First-principles data

With r2SCAN+rVV10, we obtain for SiCl4 adsorbate on bixbyite Y2O3(111) bearing 3.1 bridging F per nm² from fluorination (molecularly adsorbed at 0.52 per nm²) (remark: at best metastable, as a reacted form is lower in r2SCAN+rVV10) a length of the shortest adsorbate-to-surface Cl-Y bond of 2.87 Å, a length of the shortest adsorbate-to-surface Si-O bond of 1.64 Å and a largest change in Si–Cl bond distance upon adsorption of 0.281 Å.